DFT results

r2SCAN+rVV10 gives a surface O atom (bonded to 2 Zr, and to W of the adsorbate; 0.1 Å below the adsorbate-free surface's top heavy atom) beside the adsorbed product of the step WF5* → WF4* + F* (earlier: WF6 dissociates at its bond to F) on bare monoclinic-phase ZrO₂ (-111) substrate (areal coverage of 0.75 per square nanometer) (remark: the product may have lower forms) a minimum O–Zr bond length of 2.15 Å, a maximum bond distance r_max(O–Zr) of 2.31 Å and a length of the O-W bond to the adsorbed species of 1.90 Å.